Calculated properties

r²SCAN predicts that TmZn₁₂ (I4/mmm) has a mean Bader charge (Tm) of 1.54 e and a mean Bader charge (Zn) of -0.13 e. r²SCAN predicts that ScCu4Zn (F-43m) has a mean Bader charge (Sc) of 1.60 e, a mean Bader charge (Cu) of -0.39 e and a mean Bader charge (Zn) of -0.04 e. r2SCAN+rVV10 gives LiTlBe₂Cl₆ (C2/c) a mean Bader charge (Li) of 0.91 e, a mean Bader charge (Tl) of 0.79 e, a mean Bader charge (Be) of 1.72 e and a mean Bader charge (Cl) of -0.86 e. r2SCAN+rVV10 gives Sn3TeSe2 (Immm) a mean Bader charge (Sn) of 0.84 e, a mean Bader charge (Te) of -0.70 e and a mean Bader charge (Se) of -0.91 e. r²SCAN predicts that La3Zn3SbSi2O14 (P321) has a mean Bader charge (La) of 2.24 e, a mean Bader charge (Zn) of 1.35 e, a mean Bader charge (Sb) of 3.06 e, a mean Bader charge (Si) of 3.29 e and a mean Bader charge (O) of -1.46 e. r²SCAN predicts that FeIr₂Pt (P2/m) has a mean Bader charge (Fe) of 0.86 e, a mean Bader charge (Ir) of -0.23 e and a mean Bader charge (Pt) of -0.40 e. r2SCAN+U gives Sr₂FeTeO₆ (P1̄) a mean Bader charge (Sr) of 1.64 e, a mean Bader charge (Fe) of 1.52 e, a mean Bader charge (Te) of 3.40 e and a mean Bader charge (O) of -1.37 e. r2SCAN+rVV10 predicts that CrTa₄Se₄ (Pbam) has a mean Bader charge (Cr) of -0.47 e, a mean Bader charge (Ta) of 1.07 e and a mean Bader charge (Se) of -0.96 e. r²SCAN predicts that CuSbOSe (Pmc2₁) has a mean Bader charge (Cu) of 0.33 e, a mean Bader charge (Sb) of 1.70 e, a mean Bader charge (O) of -1.29 e and a mean Bader charge (Se) of -0.75 e. r²SCAN predicts that NbVW₄Mo₂ (P4̄m2) has a mean Bader charge (Nb) of 0.79 e, a mean Bader charge (V) of 0.84 e, a mean Bader charge (W) of -0.36 e and a mean Bader charge (Mo) of -0.09 e. r²SCAN predicts that Sc₅HfPd₆ (Immm) has a mean Bader charge (Sc) of 1.60 e, a mean Bader charge (Hf) of 1.66 e and a mean Bader charge (Pd) of -1.61 e. r2SCAN+U predicts that SrCa₂CrF₈ (Pmmm) has a mean Bader charge (Sr) of 1.71 e, a mean Bader charge (Ca) of 1.69 e, a mean Bader charge (Cr) of 1.64 e and a mean Bader charge (F) of -0.84 e. r²SCAN predicts that LaYO₂(O₂) (Cm) has a mean Bader charge (La) of 2.13 e, a mean Bader charge (Y) of 2.24 e and a mean Bader charge (O) of -1.09 e. r²SCAN predicts that BaAgIn₂Sn (I4mm) has a mean Bader charge (Ba) of 1.28 e, a mean Bader charge (Ag) of -0.60 e, a mean Bader charge (In) of 0.01 e and a mean Bader charge (Sn) of -0.70 e. r²SCAN predicts that Sr₂Ag₄Zn₃Ga (P4̄m2) has a mean Bader charge (Sr) of 1.42 e, a mean Bader charge (Ag) of -0.66 e, a mean Bader charge (Zn) of -0.03 e and a mean Bader charge (Ga) of -0.10 e. r²SCAN predicts that K₄(H₃AsO₄)(HSO₄)₂(SO₄) (P1̄) has a mean Bader charge (K) of 0.90 e, a mean Bader charge (H) of 0.66 e, a mean Bader charge (As) of 2.85 e, a mean Bader charge (S) of 4.05 e and a mean Bader charge (O) of -1.37 e. r²SCAN predicts that Hf₂Pd₃Au₄ (C2/m) has a mean Bader charge (Hf) of 1.91 e, a mean Bader charge (Pd) of -0.45 e and a mean Bader charge (Au) of -0.62 e. r²SCAN gives Y₂Cr₃O₁₂ (Pba2) a mean Bader charge (Y) of 2.35 e, a mean Bader charge (Cr) of 2.23 e and a mean Bader charge (O) of -0.95 e. r²SCAN predicts that Ti4V2Al3C3 (C2/c) has a mean Bader charge (Ti) of 1.43 e, a mean Bader charge (V) of 1.08 e, a mean Bader charge (Al) of -0.68 e and a mean Bader charge (C) of -1.95 e. r²SCAN gives Pd₈AuAl₂ (C2/m) a mean Bader charge (Pd) of -0.46 e, a mean Bader charge (Au) of -0.21 e and a mean Bader charge (Al) of 1.96 e. r2SCAN+rVV10 predicts that SnGe₂Se₃ (P2₁/m) has a mean Bader charge (Sn) of 0.87 e, a mean Bader charge (Ge) of 0.61 e and a mean Bader charge (Se) of -0.69 e. r2SCAN+U gives Sr₂Co₂O₅ (P4/mmm) a mean Bader charge (Sr) of 1.61 e, a mean Bader charge (Co) of 1.53 e and a mean Bader charge (O) of -1.26 e. r²SCAN gives Zr₃Fe₂Pd (P4/mmm) a mean Bader charge (Zr) of 1.30 e, a mean Bader charge (Fe) of -1.24 e and a mean Bader charge (Pd) of -1.41 e. r²SCAN predicts that Ca₂RhCuN (P4/mmm) has a mean Bader charge (Ca) of 1.38 e, a mean Bader charge (Rh) of -0.36 e, a mean Bader charge (Cu) of -1.00 e and a mean Bader charge (N) of -1.39 e.